First-principles data

## Si: silicon with 1 B and 2 Sb added, and 2 Si removed, structure 51cfd0
PBEsol results
net change in energy since the start: -0.34 eV